First-principles data

In2HgCu2S5 (Cm); r2SCAN; theoretical SOC-corrected band gap 0.00 eV
Pt3V (Pm-3m); r2SCAN; theoretical SOC-corrected band gap 0.00 eV
Pt8Al21 (I41/a); r2SCAN; theoretical SOC-corrected band gap 0.00 eV
alpha-PbO2 (Pbcn); r2SCAN; theoretical SOC-corrected band gap 0.00 eV; vs measured: PbO2 (β, P42/mnm): optical gap 1.7 eV
BiCeOS2 (P4/nmm); r2SCAN+rVV10; theoretical SOC-corrected band gap 0.00 eV
Sn4Fe6ScGe2 (P6/mmm); r2SCAN; theoretical SOC-corrected band gap 0.00 eV
Rh3Te8 (R-3); r2SCAN+rVV10; theoretical SOC-corrected band gap 0.00 eV
BiY2O2 (I4/mmm); r2SCAN; theoretical SOC-corrected band gap 0.00 eV; vs measured: band gap 0 eV (a metal, no gap)
HfCuSiAs (P4/nmm); r2SCAN; theoretical SOC-corrected band gap 0.00 eV
CrB-type YbSi; r2SCAN; theoretical SOC-corrected band gap 0.00 eV
BiTeSe3 (P21/m); r2SCAN+rVV10; theoretical SOC-corrected band gap 0.00 eV